Simulation summary

Q: What does r²SCAN+U give for monoclinic O7 W2 Y2 [C2, no. 5] (remark: the magnetic order is undecided)?
A: The largest atomic moment is 1.19 μB and the magnetisation is 0.00 T.

Q: What does r²SCAN give for a (001) slab of orthorhombic Ba1 Lu2 Se4 [Pnma, no. 62]?
A: The surface energy is 0.65 J/m2.

Q: What does r²SCAN give for CaCuZnMnSe4 [P3m1]?
A: The magnetic moment is 0.00 μB/atom.

Q: What does r²SCAN give for cubic Ba2 Hf1 Ir1 O6 [Fm-3m, no. 225]?
A: The magnetic moment is 0.10 μB/atom.

Q: What does HSE give for orthorhombic Ca2 O7 Ru1 Sb1 [Imma, no. 74]?
A: The formation energy is -1.97 eV/atom.

Task: estimate the HSE result for monoclinic Cd3 Cr9 S15 Te1 [Pm, no. 6].
Answer: calculated least direct gap 1.29 eV

Q: What does r²SCAN give for Ca2CuGe2As [P3m1]?
A: The magnetic moment is 0.00 μB/atom.

Q: What does r²SCAN+rVV10 give for rhombohedral As3 Cr2 In1 [R3m, no. 160]?
A: The calculated band gap is 0.00 eV.

Q: What does r²SCAN+U give for monoclinic Fe1 In1 O5 Pt1 [Cc, no. 9]?
A: The density is 8.37 g/cm³ and the energy above competing phases is 162 meV/atom.

Q: What does r²SCAN give for SrAg2F8 [P4/mcc]?
A: The calculated band gap is 1.95 eV.

Q: What does r²SCAN+rVV10 give for a (11-29) slab of rhombohedral Cd1 Cs2 I6 Sr1 [R3, no. 146]?
A: The surface energy is 0.19 J/m2.

Task: estimate the r²SCAN result for a (10-10) slab of trigonal K1 Li3 S2 [P-3m1, no. 164] (remark: perhaps lowered by a distortion).
Answer: surface energy 0.49 J/m2